LaHfTaO6 in P312, no. 149 was studied in r2SCAN, where its calculated bandgap energy equals 4.8 eV.
W2AlC in P6_3/mmc, no. 194 was studied in r2SCAN, where its calculated bandgap energy equals 0.0 eV.
Within HSE06, NaNbS6 in Cc, no. 9 is found to have a calculated bandgap energy of 2.5 eV.
Within r2SCAN, Hf2Pt2Cu2InAl in P-4m2, no. 115 is found to have a calculated bandgap energy of 0.0 eV.
Li4HgCdSn2S8 in P1 was studied in HSE06, where its calculated bandgap energy equals 3.0 eV.
Within HSE06, Mg12AsTe10Br in P-42m, no. 111 is found to have a calculated bandgap energy of 2.9 eV.
Within HSE06, KGaO2 in Pbca is found to have a calculated bandgap energy of 5.0 eV.
Cd5(SH)2S3BrCl in Pmn2_1, no. 31 (start: r²SCAN) was studied in GW (G0W0@r²SCAN), where its calculated bandgap energy equals 3.0 eV.
BiGaO3 in Pcca was studied in DD-r²SCANH with spin-orbit coupling, where its calculated bandgap energy equals 3.6 eV.
Within r2SCAN, K2HgTe in P4/mmm, no. 123 is found to have a calculated bandgap energy of 1.4 eV.
orthorhombic zinc silicon nitride in Pna2_1, no. 33 was studied in HSE06, where its calculated bandgap energy equals 4.9 eV.
GeSi11C12 in R3m, no. 160 was studied in HSE06+D3, where its calculated bandgap energy equals 3.2 eV.
Within HSE06, sodium superoxide in Pnnm, no. 58 is found to have a calculated bandgap energy of 2.6 eV.
Within HSE06, Mo2O3(AsO4)2 in P4/n, no. 85 is found to have a calculated bandgap energy of 3.5 eV.
Within HSE06, NiSe6I2 in P-1 is found to have a calculated bandgap energy of 1.6 eV.
Within HSE06, Ca18Ac9P8NBr36 in P3m1 is found to have a calculated bandgap energy of 2.9 eV.